alpha-titanium silicon carbide was studied in isotropic Eliashberg theory in r2SCAN, where its superconducting temperature by isotropic Eliashberg theory equals 0.2 K.

skutterudite-type nickel triphosphide was studied in isotropic Eliashberg theory in r2SCAN, where its superconducting temperature by isotropic Eliashberg theory equals 4.8 K.

rhombohedral LiCa2Al3 (#166) was studied in isotropic Eliashberg theory in r2SCAN, where its superconducting temperature by isotropic Eliashberg theory equals 1.2 K.

hexagonal Ti3SnN2 (#194) was studied in isotropic Eliashberg theory in PBEsol, where its superconducting temperature by isotropic Eliashberg theory equals 15.2 K.

Within isotropic Eliashberg theory in PBEsol, MnP-type palladium monogermanide is found to have a superconducting temperature by isotropic Eliashberg theory of 0.0 K.

orthorhombic HfTiN (#31) was studied in isotropic Eliashberg theory in r2SCAN, where its superconducting temperature by isotropic Eliashberg theory equals 1.0 K.

Within isotropic Eliashberg theory in r2SCAN, orthorhombic Sc3As2Se (#71) is found to have a superconducting temperature by isotropic Eliashberg theory of 0.0 K.

hexagonal ErNi6Si4 (#187) was studied in isotropic Eliashberg theory in r2SCAN, where its superconducting temperature by isotropic Eliashberg theory equals 0.0 K.

Sc2NiGaGe5 (Amm2) was studied in isotropic Eliashberg theory in r2SCAN, where its superconducting temperature by isotropic Eliashberg theory equals 1.0 K.

Within isotropic Eliashberg theory in r2SCAN, rhombohedral Pd3Se8 (#148) is found to have a superconducting temperature by isotropic Eliashberg theory of 2.0 K.

C15 lanthanum dialuminide was studied in isotropic Eliashberg theory in PBEsol, where its superconducting temperature by isotropic Eliashberg theory equals 2.8 K. Measurements on it find a superconducting temperature of 3.24 K.

Within isotropic Eliashberg theory in r2SCAN, LaGe (Cmcm) is found to have a superconducting temperature by isotropic Eliashberg theory of 0.8 K.

rock salt lanthanum monoxide was studied in isotropic Eliashberg theory in PBEsol, where its superconducting temperature by isotropic Eliashberg theory equals 2.7 K.

Within isotropic Eliashberg theory in r2SCAN, CaGa (Cmcm) is found to have a superconducting temperature by isotropic Eliashberg theory of 1.0 K.

tetragonal Sc2CoAl4Si2 (#139) was studied in isotropic Eliashberg theory in r2SCAN, where its superconducting temperature by isotropic Eliashberg theory equals 0.0 K.

rock salt tantalum carbide (#225) was studied in isotropic Eliashberg theory in r2SCAN, where its superconducting temperature by isotropic Eliashberg theory equals 11.4 K. In the lab, TaC (Fm-3m) shows a superconducting temperature of 10.2 K (stoichiometric TaC1.00, inductive method).